Simulation summary

Compound  Symmetry  Functional  Result
La2MgPdO6  R-3  r²SCAN  root-mean-square displacement of La along one axis at 0 K 0.035 angstrom; root-mean-square displacement of Mg along one axis at 0 K 0.047 angstrom; root-mean-square displacement of Pd along one axis at 0 K 0.028 angstrom; root-mean-square displacement of O along one axis at 0 K 0.060 angstrom
ordered Mg₀.₂₅Zn₀.₇₅CO₃  R3̄  r²SCAN  root-mean-square displacement of Mg along one axis at 0 K 0.051 angstrom; root-mean-square displacement of Zn along one axis at 0 K 0.042 angstrom; root-mean-square displacement of C along one axis at 0 K 0.049 angstrom; root-mean-square displacement of O along one axis at 0 K 0.056 angstrom
YCsSe₄  P4/nbm  r2SCAN+rVV10  root-mean-square displacement of Cs along one axis at 0 K 0.049 angstrom; root-mean-square displacement of Y along one axis at 0 K 0.041 angstrom; root-mean-square displacement of Se along one axis at 0 K 0.045 angstrom
InZnBiS₄  Imma  r²SCAN  root-mean-square displacement of Bi along one axis at 0 K 0.037 angstrom; root-mean-square displacement of Zn along one axis at 0 K 0.050 angstrom; root-mean-square displacement of In along one axis at 0 K 0.043 angstrom; root-mean-square displacement of S along one axis at 0 K 0.053 angstrom
orthorhombic CaCsI₃  Pnma  r2SCAN+rVV10  root-mean-square displacement of Cs along one axis at 0 K 0.058 angstrom; root-mean-square displacement of Ca along one axis at 0 K 0.056 angstrom; root-mean-square displacement of I along one axis at 0 K 0.054 angstrom
Al₃K₄Si₃O₁₂Cl  P4̄3n  r²SCAN  root-mean-square displacement of K along one axis at 0 K 0.060 angstrom; root-mean-square displacement of Al along one axis at 0 K 0.043 angstrom; root-mean-square displacement of Si along one axis at 0 K 0.041 angstrom; root-mean-square displacement of O along one axis at 0 K 0.061 angstrom; root-mean-square displacement of Cl along one axis at 0 K 0.073 angstrom
PdCoTeO₆  P3̄1c  r2SCAN+U  root-mean-square displacement of Co along one axis at 0 K 0.042 angstrom; root-mean-square displacement of Pd along one axis at 0 K 0.029 angstrom; root-mean-square displacement of Te along one axis at 0 K 0.028 angstrom; root-mean-square displacement of O along one axis at 0 K 0.052 angstrom
MnF4  P21/c  r2SCAN+U+rVV10  root-mean-square displacement of Mn along one axis at 0 K 0.041 angstrom; root-mean-square displacement of F along one axis at 0 K 0.064 angstrom
LiSbF₆  R3̄  r²SCAN  root-mean-square displacement of Li along one axis at 0 K 0.091 angstrom; root-mean-square displacement of Sb along one axis at 0 K 0.036 angstrom; root-mean-square displacement of F along one axis at 0 K 0.067 angstrom
VHfCa₂O₆  P2₁/c  r2SCAN+U  root-mean-square displacement of Ca along one axis at 0 K 0.049 angstrom; root-mean-square displacement of Hf along one axis at 0 K 0.028 angstrom; root-mean-square displacement of V along one axis at 0 K 0.037 angstrom; root-mean-square displacement of O along one axis at 0 K 0.057 angstrom
CoSr₃ON₂  P4/mmm  r²SCAN  root-mean-square displacement of Sr along one axis at 0 K 0.040 angstrom; root-mean-square displacement of Co along one axis at 0 K 0.044 angstrom; root-mean-square displacement of O along one axis at 0 K 0.065 angstrom; root-mean-square displacement of N along one axis at 0 K 0.061 angstrom
CoBa₂Si₂O₇  C2/c  r2SCAN+U  root-mean-square displacement of Ba along one axis at 0 K 0.037 angstrom; root-mean-square displacement of Co along one axis at 0 K 0.043 angstrom; root-mean-square displacement of Si along one axis at 0 K 0.043 angstrom; root-mean-square displacement of O along one axis at 0 K 0.060 angstrom
ordered CuIn₀.₅Al₀.₅S₂  I4̄  r²SCAN  root-mean-square displacement of Cu along one axis at 0 K 0.054 angstrom; root-mean-square displacement of In along one axis at 0 K 0.041 angstrom; root-mean-square displacement of Al along one axis at 0 K 0.051 angstrom; root-mean-square displacement of S along one axis at 0 K 0.050 angstrom
V₄Ag₂CaO₁₂  P4/nbm  r²SCAN  root-mean-square displacement of Ag along one axis at 0 K 0.046 angstrom; root-mean-square displacement of Ca along one axis at 0 K 0.050 angstrom; root-mean-square displacement of V along one axis at 0 K 0.041 angstrom; root-mean-square displacement of O along one axis at 0 K 0.064 angstrom
Mn4Al3  C2/m  r²SCAN  root-mean-square displacement of Mn along one axis at 0 K 0.044 angstrom; root-mean-square displacement of Al along one axis at 0 K 0.052 angstrom
Pd₂₁Mn₁₁  P4/mmm  r²SCAN  root-mean-square displacement of Mn along one axis at 0 K 0.044 angstrom; root-mean-square displacement of Pd along one axis at 0 K 0.036 angstrom
PdSnS  P213  r²SCAN  root-mean-square displacement of Pd along one axis at 0 K 0.035 angstrom; root-mean-square displacement of Sn along one axis at 0 K 0.036 angstrom; root-mean-square displacement of S along one axis at 0 K 0.048 angstrom
GaHf₃C₂  P6₃/mmc  r²SCAN  root-mean-square displacement of Hf along one axis at 0 K 0.026 angstrom; root-mean-square displacement of Ga along one axis at 0 K 0.049 angstrom; root-mean-square displacement of C along one axis at 0 K 0.050 angstrom
Al₂Ba₃N₄  Pnna  r²SCAN  root-mean-square displacement of Ba along one axis at 0 K 0.039 angstrom; root-mean-square displacement of Al along one axis at 0 K 0.045 angstrom; root-mean-square displacement of N along one axis at 0 K 0.061 angstrom
NiPtC₆N₆  Fm3̄m  r²SCAN  root-mean-square displacement of Ni along one axis at 0 K 0.042 angstrom; root-mean-square displacement of Pt along one axis at 0 K 0.031 angstrom; root-mean-square displacement of C along one axis at 0 K 0.064 angstrom; root-mean-square displacement of N along one axis at 0 K 0.071 angstrom
BiGeTe3  P-31m  r2SCAN+rVV10  root-mean-square displacement of Bi along one axis at 0 K 0.040 angstrom; root-mean-square displacement of Ge along one axis at 0 K 0.045 angstrom; root-mean-square displacement of Te along one axis at 0 K 0.043 angstrom
TlRbSiS₃  C2/m  r2SCAN+rVV10  root-mean-square displacement of Rb along one axis at 0 K 0.057 angstrom; root-mean-square displacement of Tl along one axis at 0 K 0.047 angstrom; root-mean-square displacement of Si along one axis at 0 K 0.052 angstrom; root-mean-square displacement of S along one axis at 0 K 0.063 angstrom
LaBiSnO6  P-31c  r²SCAN  root-mean-square displacement of La along one axis at 0 K 0.035 angstrom; root-mean-square displacement of Bi along one axis at 0 K 0.028 angstrom; root-mean-square displacement of Sn along one axis at 0 K 0.032 angstrom; root-mean-square displacement of O along one axis at 0 K 0.058 angstrom
Ag2In2SeS3  C2  r2SCAN+rVV10  root-mean-square displacement of Ag along one axis at 0 K 0.058 angstrom; root-mean-square displacement of In along one axis at 0 K 0.044 angstrom; root-mean-square displacement of Se along one axis at 0 K 0.047 angstrom; root-mean-square displacement of S along one axis at 0 K 0.055 angstrom